First-principles data

transition-state theory on optB88-vdW//r²SCAN+rVV10 (no better than guessing on published processes) predicts that the initial uptake of SiH2I2 after the inhibitor aniline (100 Pa; a layer with a one-molecule gap in each cell wherever it stays) on bare Cu(111) vs. methylated amorphous SiO$_2$ standing in for SiOCH, σ(Si-CH$_3$) = 2.8 nm⁻², σ(OH) = 1.4 nm⁻² (10 Pa precursor partial pressure) (remark: r2SCAN+rVV10 missed its lab check on sticking probabilities; first steps on ideal surfaces, not a film's selectivity; one patch of a glass that a learned potential made; the slab may have a lower form; this approach missed its lab check on selectivity; uptake on SiOCH is rough) has a base-10 logarithm of the uptake rate on Cu(111) relative to SiOCH at 250 °C of 8.3, a base-10 logarithm of the uptake rate on Cu(111) relative to SiOCH at 400 °C of 7.7 and a base-10 logarithm of the uptake rate on Cu(111) relative to SiOCH at 550 °C of 7.3.